First-principles data

| compound | case | method | remark | result |
|---|---|---|---|---|
| CH2OH_ad → CHOH_ad + H_ad on δ-Ni2Si (100) (Ni-terminated, axes b < a < c) | - | optB88-vdW//rev-vdW-DF2 | the same calculation in rev-vdW-DF2 missed its lab check | activation barrier from the adsorbed reactant 0.63 eV |
| loss of one H atom from adsorbed CHOH to the Ru(10-11) surface, leaving HCO* and H* | - | rev-vdW-DF2 | this method missed its lab check | activation barrier from the adsorbed reactant 0.63 eV |
| Al(CH3CH(CH2)CH3)Br* → AlBr* + CH3CH(CH2)CH3* on the Al-terminated Al3Ta(110) surface | - | RPBE//rev-vdW-DF2 | - | activation barrier from the adsorbed reactant 1.09 eV |
| elementary step cyclo[C(CH2CH3)(SiI2)CHCHCHCH]_ads → cyclo[C(CH2CH3)(SiI)CHCHCHCH]_ads + I_ads at the Si-terminated NiSi2(111) surface | - | optB88-vdW//rev-vdW-DF2 | the same calculation in rev-vdW-DF2 missed its lab check | activation barrier from the adsorbed reactant 0.45 eV |
| loss of one H atom from adsorbed C2H5 to the Pt(111) surface, leaving C2H4* and H* | - | rev-vdW-DF2 | this method missed its lab check | activation barrier from the adsorbed reactant 0.61 eV |
| CH3N(CH2)CH3* → CH3N(CH2)CH2* + H* on Al/Ir-terminated IrAl(110) | - | r2SCAN+rVV10//rev-vdW-DF2 | the same calculation in rev-vdW-DF2 missed its lab check | activation barrier from the adsorbed reactant 0.43 eV |
| the reaction Al(C2H5)3F* → Al(C2H5)3* + F* on Al/Rh-terminated RhAl(110) | - | rev-vdW-DF2 | this method missed its lab check; a bond is so stretched that an adsorbate may be little more than its pieces; the top lies below the separated reactants or products | activation barrier from the adsorbed reactant 0.47 eV |
| *SiBr3CH3 → *SiBr3 + *CH3 on the Si-terminated (112) facet of tetragonal-phase WSi2 | - | optB88-vdW//rev-vdW-DF2 | the same calculation in rev-vdW-DF2 missed its lab check | activation barrier from the adsorbed reactant 1.50 eV; energy of the transition state relative to the gas-phase reactant 0.86 eV |
| the reaction NHNH* → 2 NH* on Mo(321) | - | RPBE//rev-vdW-DF2 | - | activation barrier from the adsorbed reactant 0.19 eV; energy of the transition state relative to the gas-phase reactant -2.49 eV |
| Ni(CO)(a) → Ni(a) + CO(a) on the (111) face of nickel | - | rev-vdW-DF2 | this method missed its lab check; the saddle has no imaginary mode on a rigid slab | activation barrier from the adsorbed reactant 0.09 eV |
| surface decomposition of SiCl2F* to SiCl2* + F* on the Si termination of Mo5Si3(110) | - | optB88-vdW//rev-vdW-DF2 | the same calculation in rev-vdW-DF2 missed its lab check | activation barrier from the adsorbed reactant 0.60 eV |
| the reaction CH3CH2CH* → CH3CH2C* + H* on Al-terminated γ-TiAl(110) | - | RPBE//rev-vdW-DF2 | - | activation barrier from the adsorbed reactant 0.49 eV |
| the reaction SiCl* → Cl* + Si* on Ru/Si-terminated CsCl-type RuSi(110) | - | RPBE//rev-vdW-DF2 | - | activation barrier from the adsorbed reactant 1.05 eV |
| scission of PF3* into PF2* and F* on the (011) face of IrSi terminated by Si (axes b < a < c) | - | RPBE//rev-vdW-DF2 | - | activation barrier from the adsorbed reactant 0.47 eV; energy of the transition state relative to the gas-phase reactant -0.23 eV |
| CH3CH2CH2C* → CH3CH2CHC* + H* on N/Ti-terminated TiN(100) | - | optB88-vdW//rev-vdW-DF2 | the same calculation in rev-vdW-DF2 missed its lab check | activation barrier from the adsorbed reactant 0.92 eV |
| CCF* → CF* + C* on Ir(111) | - | optB88-vdW//rev-vdW-DF2 | the same calculation in rev-vdW-DF2 missed its lab check; the saddle has no imaginary mode on a rigid slab; DFT didn't follow the whole path | activation barrier from the adsorbed reactant 0.59 eV |
| elementary step *Hf(N(CH3)2)2 → *Hf(N(CH3)2) + *N(CH3)2 over the Hf–N-terminated HfN (100) facet | - | optB88-vdW//rev-vdW-DF2 | the same calculation in rev-vdW-DF2 missed its lab check; the program warned about an electronic state | activation barrier from the adsorbed reactant 1.49 eV |
| *SiCl3OCH(CH3)2 → *SiCl2OCH(CH3)2 + *Cl on C54-TiSi2(111) (Si-terminated) | - | r2SCAN+rVV10//rev-vdW-DF2 | the same calculation in rev-vdW-DF2 missed its lab check | activation barrier from the adsorbed reactant 0.83 eV; energy of the transition state relative to the gas-phase reactant 0.24 eV |
| surface decomposition of CH3C(CH2)NH2* to CH3C(CH)NH2* + H* on the Si termination of CoSi2(111) | - | rev-vdW-DF2 | this method missed its lab check | activation barrier from the adsorbed reactant 0.63 eV; energy of the transition state relative to the gas-phase reactant -0.53 eV |
| surface step AlH(N(CH3)3)* → AlH* + N(CH3)3* on the Al/Ni-terminated NiAl(110) surface | - | optB88-vdW//rev-vdW-DF2 | the same calculation in rev-vdW-DF2 missed its lab check | activation barrier from the adsorbed reactant 0.61 eV |
| reaction Mo((CH3)3CN)2(N(CH3)2)2* → Mo((CH3)3CN)2(N(CH3)2)* + N(CH3)2* on Si-terminated tetragonal MoSi2(112) | - | r2SCAN+rVV10//rev-vdW-DF2 | the same calculation in rev-vdW-DF2 missed its lab check; the saddle has no imaginary mode on a rigid slab; the barrier may be too low, as DFT didn't follow the whole path | activation barrier from the adsorbed reactant 0.36 eV; energy of the transition state relative to the gas-phase reactant -3.11 eV |
| Al(N(CH3)2)Cl* → Al(N(CH3)2)* + Cl* on the Al/Co-terminated CoAl(110) surface | - | optB88-vdW//rev-vdW-DF2 | the same calculation in rev-vdW-DF2 missed its lab check | activation barrier from the adsorbed reactant 0.56 eV |
| the reaction Al(MeCp)(CH3)* → Al(MeCp)* + CH3* on Al/Sc-terminated Al3Sc(111) | - | optB88-vdW//rev-vdW-DF2 | the same calculation in rev-vdW-DF2 missed its lab check | activation barrier from the adsorbed reactant 0.72 eV |
| loss of one O atom from adsorbed CHCO to the Rh(111) surface, leaving CHC* and O* | - | RPBE//rev-vdW-DF2 | - | activation barrier from the adsorbed reactant 2.13 eV |
| CH3CHCHC* → CH2CHCHC* + H* on the Al-terminated θ-CuAl2(001) surface | - | r2SCAN+rVV10//rev-vdW-DF2 | the same calculation in rev-vdW-DF2 missed its lab check | activation barrier from the adsorbed reactant 1.33 eV |
| Pt(CH3)2(CO)2* → Pt(CH3)2(CO)* + CO* on Si-terminated PtSi(011) (b < a < c) | - | rev-vdW-DF2 | this method missed its lab check; it probably has a faster way to split | activation barrier from the adsorbed reactant 0.52 eV; energy of the transition state relative to the gas-phase reactant -0.83 eV |
| reaction Ni(cyclo[CCHCHCHCH])* → Ni* + cyclo[CCHCHCHCH]* on Ni/Si-terminated NiSi(111) | - | RPBE//rev-vdW-DF2 | the saddle is mainly another motion than the bond's breaking | activation barrier from the adsorbed reactant 0.96 eV |
| loss of one Cl atom from adsorbed BCl2 to the Cu(111) surface, leaving BCl* and Cl* | - | r2SCAN+rVV10//rev-vdW-DF2 | the same calculation in rev-vdW-DF2 missed its lab check | activation barrier from the adsorbed reactant 0.15 eV |
| the reaction Mo((CH3)3CN)(N(CH3)2)* → Mo((CH3)3CN)* + N(CH3)2* on Si-terminated Mo3Si(110) | - | r2SCAN+rVV10//rev-vdW-DF2 | the same calculation in rev-vdW-DF2 missed its lab check | activation barrier from the adsorbed reactant 0.99 eV |
| Al–F bond scission in AlF* to give Al* and F* on Al-terminated Al3Ti(110) | - | r2SCAN+rVV10//rev-vdW-DF2 | the same calculation in rev-vdW-DF2 missed its lab check | activation barrier from the adsorbed reactant 0.87 eV; energy of the transition state relative to the gas-phase reactant -1.46 eV |
| reaction C6H6* → cyclo[CCHCHCHCHCH]* + H* on Mo/N-terminated β-Mo2N(001) | - | optB88-vdW//rev-vdW-DF2 | the same calculation in rev-vdW-DF2 missed its lab check | activation barrier from the adsorbed reactant 1.22 eV; energy of the transition state relative to the gas-phase reactant -1.27 eV |
| reaction Co(Me-amd)2* → Co(Me-amd)* + Me-amd* on Co/Si-terminated CoSi(100) | Me-amd: N,N'-dimethylacetamidinate | RPBE//rev-vdW-DF2 | the barrier may be far too high, as the path may not begin at the reactant's lowest pose; DFT didn't follow the whole path | activation barrier from the adsorbed reactant 1.76 eV; energy of the transition state relative to the gas-phase reactant -0.67 eV |